Q: What does PBEsol give for MgHgZnS3 (space group P3m1) ((0001) biaxial strain, ε = -2.4%)?
A: The strain energy per atom is 8.696 meV atom⁻¹ and the mean in-plane stress σ_∥ (positive = tensile) is -2.553 GPa.

Q: What does LDA give for Pb2SnS2Te (space group Immm) ((001) biaxial strain, ε = -4.5%)?
A: The strain energy per atom is 38.29 meV atom⁻¹ and the mean in-plane stress σ_∥ (positive = tensile) is -4.945 GPa.

Q: What does PET-OMAD-S (machine-learned potential) give for Pb4C3Ge (space group P-4m2) ((001) biaxial strain, ε = -3%)?
A: The strain energy per atom is 10.32 meV atom⁻¹ and the mean in-plane stress σ_∥ (positive = tensile) is -2.553 GPa.

Task: estimate the GFN1-xTB (tight binding) result for rutile TiO2 (space group P42/mnm) (+1.5% shear strain between [100] and [001]).
Answer: strain energy per atom 0.668 meV atom⁻¹ and shear stress τ 1.531 GPa